Calculated properties

| compound | symmetry | case | functional | result |
|---|---|---|---|---|
| NbW5 | Cmmm | (100) surface | r2SCAN+rVV10 | surface energy γ 3.7 J m-2 |
| triclinic YZr₅O₁₂ | P1 | - | r2SCAN | elastic shear modulus 83 GPa; Young's modulus E 218 GPa |
| monoclinic Ba₂P₂Se₆ (barium hexaselenodiphosphate(IV)) | P2₁/c | (100)-oriented surface | r2SCAN | IP 5.5 eV |
| trigonal Sr₃Al₃TaSi₂O₁₄ | P321 | - | G0W0@r2SCAN, with spin-orbit coupling where it matters, at 300 K | G0W0 hole density-of-states effective mass 8.09 m_e |
| tetragonal La₂SbO | P4/nmm | - | r2SCAN | cell volume per atom 26 Å³/atom |
| orthorhombic Y₃Bi₂Te | Immm | wavelength: 1550, thickness: 10 | r2SCAN | a* (CIE 1976 L*a*b*) -1; b* value -2; C* 2; α_sol (flat surface) 62 %; visible light transmission (VLT) at 10 nm film thickness 39 %; photon-energy span of the hyperbolic band 0.00 eV |
| cubic Y₃MgN | Pm-3m | - | r2SCAN | transport spin polarization (negative if minority spins dominate) 0.00 %; ħω_p (minimum over directions) 1.82 eV; maximum plasma frequency over all directions 1.82 eV; resistivity–mean free path product 34.8 10⁻¹⁶ Ω m²; resistivity–mean free path product along the most favorable axis 34.8 10⁻¹⁶ Ω m²; highest ρλ among the transport axes 34.8 10⁻¹⁶ Ω m² |
| Ti3SiO8 | I-42m | - | DD-r2SCANH | bandgap difference (lowest direct − fundamental, DD-r2SCANH) 0.05 eV |
| (221)-oriented cubic ScAu surface | Pm-3m | - | r2SCAN | surface energy γ 1.3 J m-2 |
| cubic HfIr₂Zn | Fm-3m | - | the Boltzmann equation for a metal (r2SCAN, scaled by Ziman's formula, with PBEsol's spin-orbit correction) | electrical resistivity due to phonon scattering at 77 K in the Ziman approximation, using r2SCAN with any correction for spin-orbit interaction 1.81 micro-ohm cm |
| tetragonal CuCr₂O₄ (cupric chromite) | I4₁/amd | - | HSE06 | κ-weighted median phonon MFP (HSE06, BTE, 300 K) 17.6 nm; four-phonon scattering rate normalized to the total rate for heat-carrying phonons at 300 K (BTE at the HSE06 level) 7.0 % |
| monoclinic Mg₂CoTa₂O₈ | C2/c | - | r2SCAN+U | phonon mean free path at 50% cumulative lattice thermal conductivity at 300 K (BTE, r2SCAN+U) 36.5 nm; relative weight of four-phonon processes in the scattering of heat-conducting phonons at 300 K (r2SCAN+U Boltzmann transport) 4.6 % |